DFT results

Crystal  Space group  Method  Remark  Pugh ratio (K/G)  Longitudinal sound velocity [km/s]  Transverse elastic wave velocity vt [km/s]  Average elastic wave velocity vm [km/s]  Debye temperature θD [K]  Theoretical minimum κL [W m⁻¹ K⁻¹]
orthorhombic Al5GaFe6  Cmmm  r2SCAN  metallic, and in good metals electrons carry most of the heat  1.73  6.52  3.72  4.14  527  1.4
rhombohedral Ga7Rb  R-3m  r2SCAN  metallic, and in good metals electrons carry most of the heat  2.03  3.78  2.06  2.30  242  0.55
monoclinic Ni2HoB2  C2/c  r2SCAN  metallic, and in good metals electrons carry most of the heat  2.37  5.69  2.95  3.31  432  1.2
TaNb2Al2  P4/mbm  r2SCAN  metallic, and in good metals electrons carry most of the heat  1.53  6.28  3.71  4.11  477  1.2
tetragonal FeMn4Ta5  P4/mmm  r2SCAN  metallic, and in good metals electrons carry most of the heat  2.09  5.40  2.92  3.26  401  1.1
monoclinic Pd2Mg8Si  C2/m  r2SCAN  metallic, and in good metals electrons carry most of the heat  2.17  5.18  2.77  3.09  344  0.83
hexagonal Y8Se  P-62m  r2SCAN  metallic, and in good metals electrons carry most of the heat  1.74  4.10  2.34  2.60  246  0.49
monoclinic Sr3Ba2Si4  P21/c  r2SCAN  metallic, and in good metals electrons carry most of the heat  1.57  4.15  2.44  2.70  252  0.49
orthorhombic Zr4SrN6  Cmcm  r2SCAN  -  1.74  7.37  4.21  4.68  586  1.6
tetragonal AgPd9La2  P4/mmm  r2SCAN  metallic, and in good metals electrons carry most of the heat  3.43  4.07  1.86  2.10  241  0.64
orthorhombic Hf5Ge4  Pnma  r2SCAN  metallic, and in good metals electrons carry most of the heat  1.72  4.56  2.61  2.90  326  0.78
monoclinic NiFe3Sb4  P2/m  r2SCAN  metallic, and in good metals electrons carry most of the heat  1.65  4.29  2.48  2.76  312  0.74
rhombohedral GaRhCaBa  R3m  r²SCAN+rVV10  metallic, and in good metals electrons carry most of the heat  3.87  2.85  1.25  1.41  132  0.29
tetragonal AlFe2Si  P4/mmm  r2SCAN  metallic, and in good metals electrons carry most of the heat  1.67  8.07  4.66  5.17  697  2.0
tetragonal Zn5TiMg4  P4/mmm  r2SCAN  metallic, and in good metals electrons carry most of the heat  2.10  4.82  2.60  2.91  338  0.85
monoclinic barium gallate  C2  r2SCAN  -  5.61  3.87  1.47  1.67  192  0.56
rhombohedral SnZn16Sc2  R3m  r2SCAN  metallic, and in good metals electrons carry most of the heat  1.67  4.86  2.81  3.11  372  0.94
LaIrAl3  I4mm  r2SCAN  metallic, and in good metals electrons carry most of the heat  2.47  4.68  2.40  2.69  294  0.71
orthorhombic Al2CuRh  Cmme  r2SCAN  metallic, and in good metals electrons carry most of the heat  1.71  6.69  3.84  4.26  537  1.4
cubic RhCo8Se8  Fm-3m  r2SCAN  metallic, and in good metals electrons carry most of the heat  1.39  4.50  2.73  3.02  350  0.84
hexagonal GaCu6Mn  P-6m2  r2SCAN  metallic, and in good metals electrons carry most of the heat  3.17  4.87  2.30  2.58  334  0.99
Y2NiB10  Pbam  r2SCAN  metallic, and in good metals electrons carry most of the heat  1.52  8.95  5.30  5.87  818  2.4
La6GeP2Te3  C2/m  r²SCAN+rVV10  metallic, and in good metals electrons carry most of the heat  1.77  4.38  2.48  2.76  261  0.53
tetragonal RuCoS2  P-4m2  r²SCAN+rVV10  metallic, and in good metals electrons carry most of the heat  1.61  4.52  2.63  2.92  339  0.83